vdW-DF2 run on MgPt₆Bi in P4/mmm, tetragonal, neutral Mgᵢ, 32-atom supercell finished: D(E) averaged from about 0.4 eV below to about 0.4 eV above EF = 0.496 states/eV per atom